Computed values

We ran r²SCAN on bulk GaAs (F-43m) in which 1.56% of the gallium sites are occupied by tin (impurity density 3.4×10²⁰ cm⁻³) (periodic array of neutral dopants, at the undoped r2SCAN lattice, no spin-orbit coupling) (remark: the same calculation in HSE06 missed its lab check) and found that its optical band gap widening of the undoped host with the same number of electrons in the rigid-band model is 0.667 eV, its m*<sub>e</sub>,opt of the undoped host in the RBA at matched carrier density is 0.176 m₀ and its unscreened plasmon energy of the undoped host at matched electron density in the rigid-band approximation (RBA) is 1.64 eV.
We ran TASK on r2SCAN geometries on Ge (Fd-3m) doped with 0.781 at.% substitutional Tl (3.4×10²⁰ cm⁻³) (periodic array of neutral dopants, at the undoped r2SCAN lattice, no spin-orbit coupling, conduction band edge taken at L) (remark: the same calculation in HSE06 missed its lab check) and found that its shift of the absorption onset to higher energy on adding as many holes to the rigid bands of the undoped host is 0.450 eV, its plasma effective mass of holes (undoped host, rigid bands, same carrier density) is 0.249 m₀ and its rigid-band unscreened plasma energy of the pristine host at equal hole density is 1.38 eV.
We ran TASK on r2SCAN geometries on Si-doped InGaZnO<sub>4</sub> (R3m, 4% of In sites, 4.9×10²⁰ cm⁻³) (crystal with Ga and Zn in separate layers, periodic array of neutral dopants, at the undoped r2SCAN lattice, no spin-orbit coupling) (remark: the same calculation in HSE06 missed its lab check) and found that its optical band gap widening of the undoped host with the same number of electrons in the rigid-band model is 0.721 eV, its m*<sub>e</sub>,opt of the undoped host in the RBA at matched carrier density is 0.369 m₀ and its unscreened plasmon energy of the undoped host at matched electron density in the rigid-band approximation (RBA) is 1.35 eV.
When Ge (Fd-3m) substitutionally doped with 1.4×10²¹ cm⁻³ Te (3.12 at.%) (periodic array of neutral dopants, at the undoped r2SCAN lattice, no spin-orbit coupling, conduction band edge taken at L) is calculated with TASK on r2SCAN geometries (remark: the same calculation in HSE06 missed its lab check), the optical band gap widening of the undoped host with the same number of electrons in the rigid-band model is 0.897 eV, the m*<sub>e</sub>,opt of the undoped host in the RBA at matched carrier density is 0.237 m₀ and the unscreened plasmon energy of the undoped host at matched electron density in the rigid-band approximation (RBA) is 3.99 eV.